MoB (I41/amd)
functional: HSE06
remark: not checked against measurements
ρ₀λ product along a (constant mean free path approximation): 9.32 ×10⁻¹⁶ Ω m²
(ρ₀λ)_c, constant mean free path: 14.2 ×10⁻¹⁶ Ω m²
product of bulk resistivity and electron mean free path, averaged over current directions, with constant mean free path: 10.5 ×10⁻¹⁶ Ω m²

LiIr3 (Imm2)
functional: LAK
remark: not checked against measurements
ρ₀λ product along a (constant mean free path approximation): 5.62 ×10⁻¹⁶ Ω m²
b-axis ρ₀λ figure of merit in the constant-mean-free-path approximation: 11.1 ×10⁻¹⁶ Ω m²
(ρ₀λ)_c, constant mean free path: 8.76 ×10⁻¹⁶ Ω m²
product of bulk resistivity and electron mean free path, averaged over current directions, with constant mean free path: 7.85 ×10⁻¹⁶ Ω m²